Calculated properties

Task: estimate the RPBE//r2SCAN+rVV10 result for the reaction F(g) → F(surface) on F adsorbed on clean Nb(110), coverage 13.0 nm⁻² (0.92 nm² slab cell) (remark: r2SCAN+rVV10 missed its lab check).
Answer: average reaction energy from zero to this coverage -5.33 eV

Q: What does HSE06 on r2SCAN geometries give for an In atom (bonded to 6 O; 3.91 Å from the defect) at an O vacancy with one H 2.5 Å away (charge -1; as H on metal; the missing O was bonded to 2 In and 1 Ga; the metals nearest to the vacant site are In at 1.4 Å, Ga at 1.6 Å, In at 2.2 Å, In at 3.2 Å and In at 3.5 Å) in a-In–Ga–Zn–O with cation ratio In:Ga:Zn = 10:1:1 (remark: such values missed their lab check, which had only other elements; a learned potential made the glass; metals trap two of the electrons, and in HSE06 such forms are almost never as stable as charge +1; the sign means little, as η is near 1)?
A: The ¹¹⁵In quadrupole coupling C_Q (eQV_zz/h) is -151 MHz.

Q: What does PBEsol on HSE06 geometries give for a defect pair of an Al monovacancy and O-site N (V_Al–N_O) in theta-aluminum(III) oxide (charge +3, spin 1/2, on the Al site with 4 O at a mean 1.77 Å and the O site with 3 Al at a mean 1.83 Å, about Cs symmetry, nucleus: Al with 6 O at 1.82 to 2.17 Å, 3.08 Å from the atom with the most spin) (remark: the isotropic part lacks core polarization)?
A: The ²⁷Al isotropic hyperfine coupling constant is 6.46 MHz and the axial part b of the aluminum-27 hyperfine interaction (A∥ = A_iso + 2b) is 1.23 MHz.

Q: What does ωB97X-D3(BJ) give for the TS of the protolysis Ga(CH3)I2(g) + HI(g) → GaI3(g) + CH4(g) (singlet-state reaction)?
A: The forming H–C bond length is 1.58 Å and the H–C Mayer bond order (forming bond) is 0.24.

Q: What does ωB97M-V/SMD//B3LYP-D4 give for SiGe cluster Si(OH)2F-GeH3, first transition state of aqueous Si-Ge bond oxidation by HO2⁻ (3 further explicit waters, etchant at 1 mol/L, multistep oxidation; at this point: Si-O forms) (remark: the vibrations don't confirm a saddle)?
A: The Wiberg index of the scissile Si–Ge bond to the leaving group is 0.88, the intrinsic atomic orbital partial charge on the central silicon atom is 1.63 e, the charge of the departing Ge atom in the intrinsic atomic orbital basis is 0.12 e and the Wiberg index of the developing Si···O bond is 0.04.

Task: estimate the PBEsol result for Y/H co-substituted polar orthorhombic HfO2, Y at 6.25% of the cation sublattice and H at 3.12% of the anion sublattice (0 GPa, Hf30Y2O62H2 quasirandom supercell, single configuration, single domain, 1-axis on the long axis, 3-axis on the polarization vector as defined from cubic fluorite) (remark: not checked against measurements).
Answer: stiffness matrix element C11 374 GPa, stiffness matrix element C22 385 GPa, stiffness matrix element C33 378 GPa, stiffness matrix element C23 129 GPa, stiffness matrix element C13 115 GPa and stiffness matrix element C12 148 GPa

Task: estimate the RPBE//r2SCAN+rVV10 result for the reaction HF(g) → HF(surface, split or whole) on rearranged, initially bare monoclinic ZrO2(001) surface at an adsorbed HF coverage of 2.8 nm⁻² (1.07 nm² slab cell) (remark: not checked against measurements; a rebuilt layer, which a real surface needn't reach).
Answer: average reaction energy from zero to this coverage -1.61 eV and mean reaction energy between 0.9 nm⁻² and this coverage -1.41 eV

Q: What does DD-PBE0 on HSE06 geometries give for La-site Zn (Zn_La) in hexagonal lanthanum sesquioxide (charge +1, spin 1, about Cs symmetry, nucleus: La with 7 O at 2.30 to 2.70 Å, 2.7 Å from the atom with the most spin, mean of 2 alike) (remark: a lower, rearranged state exists; the isotropic part lacks core polarization)?
A: The ¹³⁹La isotropic hyperfine coupling constant is -5.99 MHz and the axial component T of the ¹³⁹La A-tensor (A∥ = a_iso + 2T) is 12.8 MHz.

Q: What does harmonic transition-state theory on optB88-vdW//rev-vdW-DF2 give for the reaction RhCp(CO)2* → Rh(cyclo[CCHCHCHCH])(CO)2* + H* on Rh(211) precovered with 7.9 NH per nm² (slab cell with a surface area of 1.78 nm²) (remark: the same calculation in rev-vdW-DF2 missed its lab check on clean surfaces' barriers; an adsorbate's ring lies on the surface, and has nearly left its metal; the barrier may be too low, as DFT didn't follow the whole path; DFT didn't follow the whole path; the saddle is mainly another motion than the bond's breaking; may be too fast, as any rise to the separated fragments isn't counted)?
A: The log10 of the forward rate constant in s⁻¹ at 200 °C is 3.3, the log10 of the forward rate constant in s⁻¹ at 300 °C is 4.9 and the log10 of the forward rate constant in s⁻¹ at 400 °C is 6.0.

Q: What does HSE06 give for interstitial hydrogen close to the interface between Si3N4 and GaN(1-100) (site in a-Si3N4 at 3.4 Å from interface no. 2, bound to 1 N in the +1 state and to 1 Si in the -1 state) (remark: one site in one model; a metastable level; the H stays a proton, with its electrons on the stack's own atoms; this method missed its lab check)?
A: The 0/-1 CTL relative to the GaN VBM is 2.76 eV, the energy from the 0/-1 defect transition level up to the GaN CBM is 0.45 eV, the ε(0/-1) − E_VBM, a-Si3N4 is 1.80 eV and the (0/-1) charge transition level below the CBM of amorphous Si3N4 is 2.64 eV.

Q: What does ωB97X-D3(BJ) give for the gas-phase protolysis TiCpCl2F + HF → TiCpClF2 + HCl?
A: The d(Ti-Cl) for the reacting bond of reactant 1 is 2.21 Å, the Mayer bond order of the first reactant's reacting titanium–chlorine bond is 1.11, the Ti Hirshfeld charge (first reactant) is 0.43 e, the internuclear distance of the reacting H–F bond in the second reactant is 0.93 Å and the Mayer bond order of the reacting H-F bond in the second reactant is 0.97.

Task: estimate the HSE06 ΔSCF on r2SCAN geometries result for a defect pair of Al-site Ge and Al-site Ga (Ge_Al–Ga_Al) in aluminium nitride (charge -1, atom: Ga with 4 N at 1.94 to 1.96 Å, part of the defect) (remark: such values missed their lab check, which had only other elements).
Answer: Ga 2p core-level binding energy shift relative to substitutional Ga on the Al site in charge state 0 -0.34 eV

Task: estimate the rev-vdW-DF2 result for the band of the O-H stretch of hydrogen-bonded OH bonded to two Hf (3 modes per cell) at the reacting site before the step O-H* + TiCl4 → O-TiCl3* + HCl on hydroxylated monoclinic HfO2(-111) slab carrying 2.3 bridging and 2.3 terminal OH groups per square nanometer (1.3 nm² per periodic cell).
Answer: mean bond length ⟨r⟩ of the stretching bonds 1.012 Å

Q: What does r²SCAN give for In at the Σ13 (31-40)[0001] STGB in hcp Ru (preferred segregation site, areal solute density 1/0.83 nm⁻²)?
A: The minimum In-Ru distance from the solute is 2.72 Å, the Bader charge on the In solute atom is 0.62 e and the Voronoi volume of the In solute is 16.9 Å3.

Task: estimate the PW6B95-D3(BJ)//ωB97X-D3(BJ) result for the ligand redistribution WH2F4(g) + BH3(g) → WH3F3(g) + BH2F(g) (remark: not checked against measurements).
Answer: enthalpy of reaction at 298 K -65.0 kJ/mol

Task: estimate the HSE06 on r2SCAN geometries result for an O atom (bonded to 1 Ga and 2 Zn; 3.27 Å from the defect) at an O vacancy (charge +2; the missing O was bonded to 3 Ga; nearest metals Ga at 1.8 Å, Ga at 1.8 Å, Ga at 2.3 Å, Zn at 3.3 Å and Zn at 3.4 Å) in amorphous Ga-Zn-O with Ga:Zn = 1:1 (remark: such values missed their lab check; a learned potential made the glass; includes a lasting rearrangement of the glass).
Answer: electric quadrupole coupling constant C_Q of the O-17 nucleus 4.54 MHz

Task: estimate the r2SCAN with HSE06 band edges result for Zn-site Nb (Nb_Zn) in orthorhombic ZnMgO2 (Pmc2_1, #26) (ordered alloy, chemical potentials referenced to the elemental phases) (remark: an unsure finite-size correction; not checked against measurements).
Answer: defect formation enthalpy with the Fermi energy at midgap -2.32 eV and thermodynamically stable charge state at EF = E_VBM + Eg/2 3 e

Task: estimate the r2SCAN+rVV10 on rescaled r2SCAN geometries result for P trapped at a vacancy of Mo in MoSi2 (I4/mmm) (P next to 7 Si and 1 Mo, including the vacancy's formation, P taken from P2 gas, removed Mo referred to the pure element) (remark: not checked against measurements; vacancy energies converge slowly with the cell's size in this crystal).
Answer: solution energy E_sol excluding zero-point energy 4.77 eV and solution energy including r2SCAN zero-point energy 4.80 eV

Task: estimate the HSE06 result for an O vacancy with added H near the interface of monoclinic HfO2(001) on amorphous SiO2 (0.7 Å into the monoclinic HfO2 from interface 1) (remark: one site in one model; the defect moves or rebonds away from this site; its rebonding leaves an atom further out short of a bond; includes a wider rearrangement of the stack; not checked against measurements).
Answer: detachment energy of hydrogen as a free atom, with the charge state staying at 0 3.06 eV, detachment energy of hydrogen as a free atom, with the charge state staying at -1 3.57 eV and binding energy (positive if bound) relative to a free H atom (Fermi level at the CBM of monoclinic HfO2) 3.08 eV

Task: estimate the r2SCAN+rVV10 result for a bilayer of GaSe-type GaInS2 (S-Ga-In-S from the bottom) on ZrS2 in AbC CaaC stacking (sites lettered from the bottom, anions in capitals, strained to a common lattice) (remark: not checked against measurements).
Answer: energy relative to AbC AbbA stacking 74.65 meV per unit cell, interlayer separation measured between the facing planes of atoms 3.687 Å and change in electrostatic potential from the bottom vacuum to the top vacuum -306.8 mV

Q: What does rev-vdW-DF2 give for an ordered monolayer of the thiol C11H24S (R-SH → RS* + H*, R = undecyl, H* on a surface anion) on bare rutile SnO2(110) (3.11 × 10¹⁴ molecules/cm², 2 per cell) (remark: this kind of calculation missed its lab check; sensitive to the slab's thickness; such changes were mostly too negative)?
A: The coating-induced vacuum level shift without band bending is -1.38 eV.

Task: estimate the r2SCAN + Landauer transport result for θ-CuAl2 (211) twin boundary with Mg replacing Al (2.71 at/nm² of solute) (remark: this method missed its lab check on pure metals' clean boundaries; may include another fault beside the boundary; may not be converged).
Answer: solute-induced increase in specific grain boundary resistance 0.121 fΩ m², resistance–area product (RA) 1.03 fΩ m², 1 − T̄ (T̄ = mean electron transmission probability) 49.6 % and Landauer conductance per unit area 0.4793 ×10¹⁵ S/m²

Task: estimate the HISS + transition-state theory with r2SCAN prefactors result for hydrogen interstitial defect in a-Ga-Zn-O, Ga/Zn = 1/5 (average of all samples) (remark: a learned potential made the glass; the activation energy is too high, to judge by measurements).
Answer: log10 of the defect diffusivity in cm²/s, charge +1, 100 °C -19.7 and log10 of the defect diffusivity in cm²/s, charge +1, 200 °C -15.8

Q: What does LAK on r2SCAN geometries give for an O atom (bonded to 1 In and 2 Ga; 3.47 Å from the defect) at interstitial H (charge -1; as a hydroxyl; nearest metals Ga at 2.5 Å, In at 2.7 Å, In at 2.9 Å, In at 2.9 Å and In at 3.0 Å) in a-In–Ga–Zn–O with cation ratio In:Ga:Zn = 3:2:1 (remark: such values missed their lab check; a learned potential made the glass; it may ionize in a larger cell; metals trap two of the electrons, and in HSE06 such forms are almost never as stable as charge +1; includes a lasting rearrangement of the glass)?
A: The electric quadrupole coupling constant C_Q of the O-17 nucleus is -4.17 MHz.

Task: estimate the r2SCAN+rVV10 result for O adsorbed on clean Pd(111), coverage 11.4 nm⁻² (0.79 nm² slab cell) (remark: a rebuilt layer, which a real surface needn't reach; its electronic state is in doubt; r2SCAN+rVV10's magnetism here may be an artefact).
Answer: back-bond scission count per cell 8

Task: estimate the HISS result for a defect pair of an O monovacancy and Hf-site Ga (V_O–Ga_Hf) in hafnium zirconate (Pc, #7) (O site, CN = 2 Hf + 1 Zr, ⟨d⟩ = 2.11 Å, M = 1 μB (q = +2) and 0 μB (q = +1)) (remark: such values missed their lab check).
Answer: photon energy of vertical emission on electron capture at charge +2, if radiative 3.84 eV

Q: What does r²SCAN give for a Ga atom (neighbours O at 1.82, 1.86 and 1.87 Å; nearest metal Zn at 2.97 Å; 1.9 Å from the defect) with the most spin in its sphere at an O vacancy holding one H (charge 0; as H on metal; the missing O was bonded to 1 In, 2 Ga and 1 Zn; nearest metals Ga at 1.9 Å, Zn at 2.1 Å, Ga at 2.5 Å, In at 2.7 Å and Ga at 3.3 Å) in a-In–Ga–Zn–O with cation ratio In:Ga:Zn = 2:3:1 (remark: a learned potential made the glass; it may ionize in a larger cell; this form is never the stable one in HSE06)?
A: The s-orbital spin population in the atom's PAW sphere is 0.077 electrons, the on-site p spin magnetisation within the PAW radius is 0.065 electrons and the on-site d spin population (PAW sphere) is 0.014 electrons.

Q: What does r²SCAN give for an O atom (bonded to 1 In, 1 Ga and 1 Zn; to 1 In, 1 Ga and 2 Zn without the defect; 2.63 Å from the defect) at an O vacancy holding one H (charge +1; as H on metal; the missing O was bonded to 2 In, 1 Ga and 1 Zn; nearest metals Ga at 1.7 Å, In at 2.2 Å, In at 2.5 Å, Zn at 2.5 Å and Ga at 3.2 Å) in a-In–Ga–Zn–O with cation ratio In:Ga:Zn = 2:1:3 (remark: not checked against measurements; a learned potential made the glass; without the cell's charged background, about 0.2 eV higher per unit of positive charge; with the core hole its sign may differ)?
A: The initial-state chemical shift of the O 1s binding energy from its mean in the defect-free film is -0.41 eV and the initial-state oxygen 1s core-electron binding energy minus that of the same atom without the defect is -0.32 eV.

Task: estimate the B2GP-PLYP-D3(BJ)//ωB97X-D3(BJ) result for the gas-phase dissociative electron attachment e⁻ + WOCl4(thf) → WOCl4⁻ + THF (thf: tetrahydrofuran) (remark: not checked against measurements).
Answer: 0 K thermochemical threshold energy -2.50 eV

Task: estimate the DD-PBE0 + transition-state theory with r2SCAN prefactors result for interstitial H in amorphous In-Hf oxide (In:Hf = 5:1) (155-atom sample no. 4) (remark: a learned potential made the glass; the activation energy is too high, to judge by measurements on In-Ga-Zn oxides).
Answer: effective activation energy of defect diffusion, charge state +1, 100 to 400 °C 1.28 eV and log10 of the diffusion pre-exponential factor D0 in cm²/s, charge state +1, 100 to 400 °C -1.1

Q: What does r2SCAN+rVV10 give for the band of the symmetric N-H stretch of weakly hydrogen-bonded NH2 bonded to Hf and Si (one mode per cell) at the reacting site after the step N-Hf(NH2)(NEtMe)2* + NH3 → N-Hf(NH2)2(NEtMe)* + HNEtMe (earlier: Hf(NEtMe)4 binds at N-H and loses NEtMe as HNEtMe, then NH3 replaces the grafted group's NEtMe with NH2, releasing HNEtMe) on NH2/NH-terminated β-Si3N4(0001) (6.0 NH2 nm⁻², 6.0 NH nm⁻²) (1.5 nm² per periodic cell) (remark: such values missed their lab check in r2SCAN+rVV10; the product may have lower forms)?
A: The harmonic normal-mode frequency is 3454 cm⁻¹ and the ω_harm (D in place of H) is 2500 cm⁻¹.

Task: estimate the r2SCAN+rVV10 result for a Ge atom (in Cl2Ge; bonded to 2 Cl, and to 2 O of the surface) of the adsorbed product of the step O-H* + O-GeCl3* → (O)2GeCl2* + HCl (earlier: GeCl4 binds at O-H and loses Cl as HCl) on amorphous SiO2 surface with OH at an areal density of 4.1 nm⁻² (surface coverage 0.69 nm⁻²) (remark: one small patch, and a learned potential made the glass; the surface is metastable, as it has a lower form; the product may have lower forms).
Answer: length of the shortest germanium–chlorine bond 2.10 Å, Ge-Cl bond length (max) 2.11 Å, shortest Ge–O_surf bond distance 1.74 Å, longest Ge–O(surf) bond length 1.75 Å and height above the topmost non-hydrogen atom of the adsorbate-free surface 0.2 Å